{"formula": "TaNiGe", "sg": "Pnma", "case": "(001) surface, 3.6 Å film", "xc": "DFT-PBEsol", "surface energy γ [J/m^2]": 2.35}
{"formula": "(110)-oriented mercuric fluoride surface", "sg": "Fm3̄m", "case": "slab thickness = 21.5 Å", "xc": "DFT (LDA)", "remark": "doubtful: it includes the strain energy of another functional's geometry", "surface energy γ [J/m^2]": 0.60}
{"formula": "(101̄0)-oriented Fe₇Co₂ surface", "sg": "P3̄m1", "case": "slab thickness = 10.3 Å", "xc": "DFT-PBEsol", "surface energy γ [J/m^2]": 3.02}
{"formula": "(110)-oriented LaTa₂Ru₃ surface", "sg": "P4/mmm", "case": "slab thickness = 8.9 Å", "xc": "DFT-r2SCAN", "surface energy γ [J/m^2]": 2.03}
{"formula": "Ca3Ga4Si2", "sg": "C2/m", "case": "(001) surface, 16.5 Å film", "xc": "HISS", "remark": "doubtful: it includes the strain energy of another functional's geometry", "surface energy γ [J/m^2]": 0.78}
{"formula": "(110)-oriented MoCo₂Al surface", "sg": "P4/mmm", "case": "slab thickness = 7.6 Å", "xc": "DFT-PBEsol", "surface energy γ [J/m^2]": 2.93}
{"formula": "(110)-oriented TaRu₂In surface", "sg": "P4/mmm", "case": "slab thickness = 4.5 Å", "xc": "r²SCAN+rVV10", "surface energy γ [J/m^2]": 2.38}
{"formula": "(001)-oriented V₂TaNbO₈ surface", "sg": "Immm", "case": "slab thickness = 10.0 Å", "xc": "PET-OMat-S (machine-learned potential)", "surface energy γ [J/m^2]": 0.55}
{"formula": "(101̄0)-oriented TiNb₂Ru₃ surface", "sg": "P3̄m1", "case": "slab thickness = 7.6 Å", "xc": "DFT-PBEsol", "surface energy γ [J/m^2]": 2.59}
{"formula": "Sc3CoCu2", "sg": "P4/mmm", "case": "(101) surface, 9.0 Å film", "xc": "DFT-HSE06", "remark": "doubtful: it includes the strain energy of another functional's geometry", "surface energy γ [J/m^2]": 1.84}
{"formula": "(001)-oriented BaY₃Ru surface", "sg": "Pmma", "case": "slab thickness = 13.3 Å", "xc": "DFT-r2SCAN", "surface energy γ [J/m^2]": 0.59}
{"formula": "(010)-oriented MgZrNi₂ surface", "sg": "Amm2", "case": "slab thickness = 6.7 Å", "xc": "SevenNet-0 (machine-learned potential)", "surface energy γ [J/m^2]": 1.61}
{"formula": "(112̄0)-oriented MgLaNi₂P₂ surface", "sg": "P3̄m1", "case": "slab thickness = 5.9 Å", "xc": "r²SCAN+rVV10", "surface energy γ [J/m^2]": 1.55}
{"formula": "(100)-oriented Rh₃NiB₂ surface", "sg": "C2/m", "case": "slab thickness = 16.4 Å", "xc": "N12", "remark": "doubtful: it includes the strain energy of another functional's geometry", "surface energy γ [J/m^2]": 2.44}
{"formula": "(001)-oriented Ca₂Ni₂Ga₃ surface", "sg": "C2/m", "case": "slab thickness = 12.3 Å", "xc": "DFT-PBEsol", "surface energy γ [J/m^2]": 1.22}
{"formula": "(101)-oriented ThAsS surface", "sg": "P4/nmm", "case": "slab thickness = 10.7 Å", "xc": "PET-OMat-S (machine-learned potential)", "surface energy γ [J/m^2]": 0.77}